Calculated properties

According to DD-PBE0 on HSE06 geometries, aluminum-site beryllium paired with aluminum-site calcium in AlN (charge -1, spin 1/2, about C1 symmetry, nucleus: N with 1 Be at 1.79 Å, 2 Al at 1.90 to 1.92 Å and 1 Ca at 2.21 Å, with the most spin) has a ¹⁴N isotropic hyperfine coupling constant of 27.4 MHz, a dipolar hyperfine coupling T of ¹⁴N (A∥ = A_iso + 2T) of 35.6 MHz, a C_Q(¹⁴N) of 4.99 MHz and an atomic spin population (Voronoi partitioning) of 0.749 electrons. According to DFT-HSE06, Be on B's site next to N on B's site in h-BN (space group P63/mmc) (at the measured lattice, charge 0, spin 1/2, about Cs symmetry, nucleus: N with 1 N at 1.40 Å and 2 B at 1.46 to 1.51 Å, 1.4 Å from the atom with the most spin) has a ¹⁴N isotropic hyperfine coupling constant of -0.41 MHz, a dipolar hyperfine coupling T of ¹⁴N (A∥ = A_iso + 2T) of 4.91 MHz, a C_Q(¹⁴N) of 5.64 MHz, an electric field gradient asymmetry parameter of 0.27, an atomic spin population (Voronoi partitioning) of 0.076 electrons and a site-projected net spin of p character (PAW sphere) of 0.041 electrons.